Calculations on Cd₈Te₇Se [F4̄3m, #216] with r2SCAN and r2SCAN+rVV10 (remark: signs depend on the cell's orientation) yield a linear electro-optic coefficient r41 of 5.38 pm/V. With DFT-r2SCAN, we obtain for α-Ti a Raman shift Δν̃ of the most intense peak of 147 cm⁻¹. Calculations on K₃DySi₂O₇ [P6₃/mcm, #193] (at 300 kelvin) with DFT-r2SCAN yield a frequency at which the normalised accumulated lattice thermal conductivity reaches 50% of 51 cm⁻¹ and a frequency at which the normalised accumulated lattice thermal conductivity reaches 90% of 300 cm⁻¹. Calculations on Ca₂MnWN₄ [Pmn2₁, #31] (at 600 kelvin) with DFT-r2SCAN yield a third- to second-order force ratio F3/F2 in percent at classical thermal displacements of 21, a percentage share of four-phonon interactions in the scattering of heat-conducting phonons of 8 and a percentage contribution of tunneling to thermal conductivity of 9. Calculations on Zr₂RuPdBi₂ [I4̄2d, #122] with DFT-r2SCAN yield a specific heat capacity at constant volume cV (T = 298 K) of 0.177 kJ/(kg K). Calculations on Sr2ScSbO6 [P21/c] (at 300 K) with DFT-r2SCAN yield an intragrain lattice thermal conductivity along a for a grain size of 100 nm of 2.7 W/(m·K), a κL along b in a single 100 nm grain of 2.9 W/(m·K) and a single-grain lattice thermal conductivity κl (c axis, 100 nm grain) of 2.5 W/(m·K). With r2SCAN+SOC, we obtain for holes in 3R-CaSi2 [R-3m] (remark: The undoped crystal's own electrons and holes change the coefficient by 10 μV/K or more up to 10²⁰ per cm³ at 300 K, up to 10²¹ at 600 K and up to 10²¹ at 900 K, and the second set's often at heavier doping and lower temperature too. Those values, of which some even have their sign reversed, hang on the overlap, and on giving electrons and holes the same relaxation time. r2SCAN can close a real gap) a thermoelectric power at 900 K and a carrier density of 1e+18 cm⁻³ of -61 μV/K, a thermoelectric power at 900 K and a carrier density of 1e+19 cm⁻³ of -61 μV/K, a thermoelectric power at 900 K and a carrier density of 1e+20 cm⁻³ of -58 μV/K and a thermoelectric power at 900 K and a carrier density of 1e+21 cm⁻³ of -1 μV/K. With HSE06+SOC, we obtain for electrons as charge carriers in Ge₃Si₁₃ [P1, #1] a thermoelectric power at 900 K and a carrier density of 1e+18 cm⁻³ of -618 μV/K, a thermoelectric power at 900 K and a carrier density of 1e+19 cm⁻³ of -447 μV/K, a thermoelectric power at 900 K and a carrier density of 1e+20 cm⁻³ of -254 μV/K and a thermoelectric power at 900 K and a carrier density of 1e+21 cm⁻³ of -97 μV/K. With r2SCAN+SOC, we obtain for holes in Rb₂Si₄O₉ [P6₃/m, #176] a thermoelectric power at 300 K and a carrier density of 1e+18 cm⁻³ of 701 μV/K, a thermoelectric power at 300 K and a carrier density of 1e+19 cm⁻³ of 503 μV/K, a thermoelectric power at 300 K and a carrier density of 1e+20 cm⁻³ of 306 μV/K and a thermoelectric power at 300 K and a carrier density of 1e+21 cm⁻³ of 125 μV/K. With r2SCAN+SOC, we obtain for BaAgAuSiTe₄ [C2, #5] (remark: The undoped crystal's own electrons and holes change the coefficient by 10 μV/K or more up to 10¹⁸ per cm³ at 300 K, up to 10¹⁹ at 600 K and up to 10¹⁹ at 900 K, and the second set's often at heavier doping and lower temperature too. Those values hang on the gap, and on giving electrons and holes the same relaxation time. r2SCAN usually makes a gap too narrow. HSE06 gives these bands a gap of 0.44 eV) an intrinsic Seebeck coefficient along the least conductive principal axis at 300 K of -78 μV/K, an intrinsic Seebeck coefficient along the least conductive principal axis at 600 K of -61 μV/K and an intrinsic Seebeck coefficient along the least conductive principal axis at 900 K of -49 μV/K. With DFT-r2SCAN, we obtain for Nb₃Si [I4̄, #82] a vibrational free energy at 50 K of 39 meV/atom, a vibrational free energy at 100 K of 36 meV/atom, a vibrational free energy at 200 K of 21 meV/atom, a vibrational free energy at 298 K of -4 meV/atom, a vibrational free energy at 600 K of -122 meV/atom and a vibrational free energy at 1000 K of -338 meV/atom. Calculations on K2CoV2O7 [P-421m] with DFT-HSE06 yield an ε∞ of 2.98, a refractive index of 1.73, a birefringence Δn of 0.188, a reflectance in the transparent region below the gap of 0.071 and an αel of 18.9 Å³ per formula unit.